First-principles data

| formula | space group | system | method | remark | result |
|---|---|---|---|---|---|
| sodium oxide (Na2O) | P6_3mc, #186 | - | DFT-PBEsol | - | energy relative to the R-3m structure 11.80 meV/atom |
| Sr-Ag-Al-Ga compound SrAgAl3Ga3 | P4mm, #99 | -1.5% biaxial strain in the (100) plane | optB88-vdW | - | density of states within about 0.2 eV of the Fermi level 0.243 states/eV per atom |
| Mn2TiS4 | Cm | +1.6% biaxial strain in the (001) plane, other dimensions held | DFT (r2SCAN) | - | density of states within about 0.2 eV of the Fermi level 0.232 states/eV per atom; spin polarisation near the Fermi level 79.36 %; largest spin moment on one atom 4.372 μB; energy relative to the unstrained cell 3.837 meV/atom; mean in-plane stress, positive in tension 2.201 GPa |
| Ca-Mg-In-Ga compound Ca3Mg3In2Ga | P-62m, #189 | - | hybrid DFT (HSE06) | - | calculated band gap 0.00 eV |
| barium platinum phosphide (BaPt2P) | I4_1/amd, #141 | +4.5% biaxial strain in the (110) plane | MGGAC | - | density of states within about 0.2 eV of the Fermi level 0.240 states/eV per atom |
| C2Cl3N | Cmc2_1, #36 | at 3 GPa | G0W0+BSE | - | binding energy of the lowest direct exciton 2.052 eV; energy of the lowest bright exciton 7.012 eV; refractive index at 589 nm with excitons 1.710 |
| Li2CN2 | I4/mmm | +1% biaxial strain in the (001) plane | DFT-PBEsol | - | lowest optical phonon at the zone centre (negative if imaginary) 286.6 cm⁻¹; mean electronic relative permittivity 2.743; long-wavelength refractive index (mean over directions) 1.656; birefringence (extraordinary less ordinary index) 0.450 |
| C4H6As10 | P21/c | - | r2SCAN+D3(BJ) | - | volume 17.5 Å³/atom |
| PbCuAsS4 | C2 | - | DFT (r2SCAN) | - | density 4.712 g/cm³; mean distance to the nearest neighbour 2.315 Å; lattice constant a 9.086 Å; lattice constant b 23.34 Å; lattice constant c 6.411 Å; β of the conventional cell 132.5 ° |
| Pd-Cu-Sn compound Pd2CuSn | Fm-3m, #225 | - | DFT (r2SCAN) | - | lowest optical phonon at the zone centre (negative if imaginary) 123.8 cm⁻¹ |
| LiTiRhSn | F-43m | - | DFT-PBEsol | - | lowest optical phonon at the zone centre (negative if imaginary) 185.9 cm⁻¹; mean electronic relative permittivity 20.87; long-wavelength refractive index (mean over directions) 4.569; birefringence (extraordinary less ordinary index) 0.000 |
| Si5P | - | sheet, on the lattice of As5P | hybrid DFT (HSE06) | doubtful: this k-mesh is coarse for a metal | work function 4.43 eV |